bixbyite In2O3 in Ia-3, nitrogen in an interstitial position (N_{i}), charge +1, spin 1, about C1 symmetry, nucleus: In with 6 O at 2.09 to 2.36 Å and 1 N at 2.33 Å, 2.33 Å from the atom with the most spin / PBEsol on HSE06 geometries / ¹¹⁵In nuclear quadrupole coupling constant: 135 MHz / ∫(ρ↑ − ρ↓) dV over the atom's Voronoi cell: 0.014 electrons
InN (indium nitride), phosphorus on the nitrogen site (P_{N}), electrically neutral, 1x10^20 defects/cc / r²SCAN + T-matrix and Boltzmann transport (remark: this method missed its lab check) / average phonon-defect scattering rate at 0.5 THz due to force-constant changes only: 0.0086 ns⁻¹ / average phonon-defect scattering rate at 1 THz due to force-constant changes only: 0.20 ns⁻¹ / average phonon-defect scattering rate at 1.5 THz due to force-constant changes only: 2.0 ns⁻¹ / average phonon-defect scattering rate at 2 THz due to force-constant changes only: 20 ns⁻¹ / average phonon-defect scattering rate at 3 THz due to force-constant changes only: 44 ns⁻¹ / average phonon-defect scattering rate at 4 THz due to force-constant changes only: 32 ns⁻¹
a-SiO2 with OH coverage of 4.1 nm⁻², C atom (in a molecule with no bond to the surface; bonded to 2 H and 2 C; one of 2 alike) of intact adsorbed BuNH2, adsorbate coverage of 0.69 per nm² / r²SCAN ΔSCF on r²SCAN+rVV10 geometries (remark: not checked against measurements; one small patch, and a learned potential made the glass; the surface is metastable, as it has a lower form) / core-level C 1s binding-energy shift (relative to C bonded to 2 H and 2 C in gaseous BuNH2, 1.52 and 1.52 Å from its heavy neighbours): -0.71 eV / initial-state part of the C 1s shift (relative to C bonded to 2 H and 2 C in gaseous BuNH2, 1.52 and 1.52 Å from its heavy neighbours): 0.10 eV / final-state (screening) part of the C 1s shift (relative to C bonded to 2 H and 2 C in gaseous BuNH2, 1.52 and 1.52 Å from its heavy neighbours): -0.81 eV
the reaction Al(C2H5)2(dmap)* → Al(C2H5)2* + dmap* on Al-terminated θ-CuAl2(001), dmap: 1-dimethylamino-2-propoxide / optB88-vdW//rev-vdW-DF2 (remark: the same calculation in rev-vdW-DF2 missed its lab check; the barrier may be too low, as DFT didn't follow the whole path; the barrier may be far too high, as the path may not begin at the reactant's lowest pose; an earlier saddle may be higher) / reaction barrier measured from the adsorbed reactant: 1.43 eV / transition-state level on the energy profile, with the gas-phase reactant as zero: -0.50 eV
NiAl in Pm-3m, free-standing 0.72 nm thick (100) film, 5 atomic layers, both faces Al-terminated, with 6.1 N atoms/nm² adsorbed in an ordered layer on the top face, 300 K, current along [010] / DFT (r2SCAN) (remark: not checked against measurements; for the clean film: a slightly lower magnetic state may exist) / ballistic conductance normalized to the clean-film value in the same crystallographic direction: 0.628
ZrSiO4 in I41/amd, Nb on Si's site / G0W0 from r²SCAN + r²SCAN relaxation energies (remark: less sure for a partly filled d or f shell; the host's gap may be too narrow; not converged with the cell's size; not checked against measurements) / E(+1/0) - E_VBM: 5.22 eV
bond-breaking step Si2H6* → SiH3SiH2* + H* on chlorine-precovered molybdenum (110), 5.3 Cl nm⁻², surface cell area 1.12 nm² / r²SCAN+rVV10//rev-vdW-DF2 (remark: the same calculation in rev-vdW-DF2 missed its lab check on clean surfaces' barriers; the top lies below the separated reactants or products) / transition-state level on the energy profile, with the gas-phase reactant as zero: -3.03 eV
gas-phase dissociative electron attachment e⁻ + Mo(O)EtCl → MoOCl + C2H5⁻ / r²SCAN-D4//ωB97X-D3(BJ) (remark: not checked against measurements; a ground state's spin is unsure) / reaction threshold energy from thermochemistry at 0 K: 2.84 eV
CH3C adlayer on the Ni-terminated δ-Ni2Si(100) surface (lattice parameters b < a < c), surface cell area 1.05 nm² / r²SCAN+rVV10//rev-vdW-DF2 (remark: not checked against measurements; the surface itself rearranges; lies above a mixture of thinner and denser layers in rev-vdW-DF2) / average formation energy per adsorbed species at 5.7 per square nanometre, relative to CH4 and H2 in the gas phase: 2.52 eV
amorphous HfO2 with 6.7×10¹⁴ OH/cm², reaction C3H9OSi* + H* → C3H10OSi at a full inhibitor layer of (dimethylamino)trimethylsilane (bound by SiMe3(NMe2) + H* → SiC3H9* + C2H7N; 2.5 per nm²), 1.19 nm² supercell / optB88-vdW//r²SCAN+rVV10 (remark: r2SCAN+rVV10 missed its lab check on layers' densities and losses; one patch of a glass that a learned potential made) / activation energy E_a: 0.74 eV / reaction energy to the adsorbed products: 0.72 eV / reaction energy ΔE, products fully separated: 2.25 eV / byproduct desorption energy, E_des: 1.53 eV
gas-phase reaction MoOF4 + NH3 → MoOF3(NH2) + HF / ωB97M(2)//PBE0-D3(BJ) (remark: not checked against measurements; the barrier from the reactants' complex may be much higher) / one-step barrier height in enthalpy at 298 K with respect to the free reactants: 75.7 kJ/mol
isolated system of one neutral nickel atom and one neutral rhenium atom, different orbitals for different spins, lowest state found / scalar-relativistic MP2 (remark: less sure, as one determinant describes the pair poorly; unlike r2SCAN's) / N_α − N_β at R = 2 Å: 3
antipolar o-Hf0.5Zr0.5O2 (Pbca), -3% biaxial strain relative to the polar phase's (111) plane, lowest-energy orientation for this phase, one Hf16Zr16O64 SQS cell / DFT-LDA (remark: not checked against measurements) / relative energy (polar Pca2_1 film = 0): -24.2 meV per formula unit
Al adatom on Ir(111) / rev-vdW-DF2 / closest Al(ads)–Ir(surf) contact: 2.45 Å
isolated system of one neutral potassium atom and one neutral arsenic atom, lowest potential curve found, separated-atom asymptote set to zero / scalar-relativistic CCSD(T) (remark: not checked against measurements) / interatomic potential energy U(r) at r = 1.5 Å: 15.37 eV / interatomic potential energy U(r) at r = 1.6 Å: 10.65 eV / interatomic potential energy U(r) at r = 1.8 Å: 5.312 eV / interatomic potential energy U(r) at r = 2 Å: 2.728 eV / interatomic potential energy U(r) at r = 2.2 Å: 1.262 eV / interatomic potential energy U(r) at r = 2.4 Å: 0.111 eV
Co(CH2CCH2)(CO)3* fragmentation step giving Co(CO)3* + CH2CCH2* on an Co(0001) slab / harmonic transition-state theory on r²SCAN+rVV10//rev-vdW-DF2 (remark: the same calculation in rev-vdW-DF2 missed its lab check on barriers; a ligand is bound by another atom than usual; the program warned about an electronic state; its magnetic state may differ from rev-vdW-DF2's) / log10 of the site-normalized backward rate constant in s⁻¹ at unit coverages, 300 °C: 7.5
OH-covered Cu2O(100) (5.6 bridging OH per nm²), a model for native Cu oxide, reaction MoF6 → MoF5* + F*, 1.43 nm² supercell / rev-vdW-DF2//r²SCAN+rVV10 (remark: r2SCAN+rVV10 missed its lab check on barriers; a spin crossing wasn't calculated) / saddle-point energy relative to the isolated reactants: -0.25 eV
gaseous Ti(OOH)F3 / ωB97X-D3(BJ) / μ: 2.59 D
hexagonal ZrB2 (zirconium boride) in P6/mmm, ruthenium impurity atoms dissolved, chemical-potential range limited by precipitation of the pure elements or by vacancies forming spontaneously, without other compounds as competing phases / PBEsol on r²SCAN geometries (remark: not checked against measurements; may not be converged with the cell's size; this route is in doubt) / Zr-rich equilibrium activation enthalpy of interstitial diffusion, with its most stable site as the zero of energy: 6.93 eV / B-rich equilibrium activation enthalpy of interstitial diffusion, with its most stable site as the zero of energy: 9.94 eV
low-density amorphous InGaZnO4 (5.53 g/cm³), O atom (bonded to 3 In and 1 Zn at 2.10 to 2.18 Å), quenched structure 3, no defects / LAK on r²SCAN geometries (remark: such values missed their lab check; a learned potential made the glass; the sign means little, as η is near 1) / ¹⁷O C_Q: -2.92 MHz
structurally amorphous IrAl, melt-and-quench method / DFT (PBEsol) (remark: a learned potential made the glass) / typical spacing between each aluminum atom and the closest other aluminum atom: 2.71 Å / typical Al→Ir NN distance: 2.47 Å / typical spacing between each iridium atom and the closest other iridium atom: 2.71 Å
e + IrF3(OH) → OH + IrF3+ + 2e (dissociative ionization, gas phase) / PBE0-D3(BJ)//ωB97X-D3(BJ) (remark: not checked against measurements; includes a large, rough spin-orbit shift; a ground state's spin is unsure) / reaction threshold energy from thermochemistry at 0 K: 14.01 eV
gaseous MnCl(CO)2, name: dicarbonylchloromanganese / B2GP-PLYP-D3(BJ)//ωB97X-D3(BJ) (remark: not checked against measurements; spin-contaminated; a ground state's spin is unsure) / adiabatic electron affinity (AEA): 1.54 eV
gas-phase reaction Al(iPr-amd)I2 → AlHI2 + CH3CH(CH3)NC(CH3)NC(CH3)CH3, iPr-amd: N,N'-diisopropylacetamidinate / r²SCAN-D4//PBE0-D3(BJ) (remark: the same calculation in ωB97M-V missed its lab check on main-group barriers; the saddle lies below the separated products; a bond opens before this saddle, over an unknown barrier) / activation enthalpy of an individual reaction step at 298 K: 172.1 kJ/mol